Simulation summary

Formula & System & Theory & Remark & Result \\
\hline
SiO$_{2}$ etching by aqueous OH⁻ plus N(CH$_{3}$)$_{4}$⁺ (cluster Si(OSiH$_{3}$)F$_{2}$-OSiH$_{3}$, Si-O bond broken) & 3 further explicit waters, etchant at 1 mol/L, its parts already together, associative path & r2SCAN-D4/SMD//B3LYP-D4 & this method missed its lab check; the change with temperature is unreliable & log10 k (Eyring, per bond, k in s⁻¹, 80 °C, 1 M preassociated etchant) 4.5 \\
the aqueous cleavage of the Si-O bond of Si(OSiH3)F2-OSiH3 (a cluster model of SiO2) by HF2⁻ & 3 further explicit waters, etchant at 1 mol/L, associative path & PBE0-D3(BJ)/SMD//B3LYP-D4 & this method missed its lab check; the change with temperature is unreliable & lg(k/s⁻¹) per bond from Eyring theory at 80 °C and c(etchant) = 1 mol/L 5.3 \\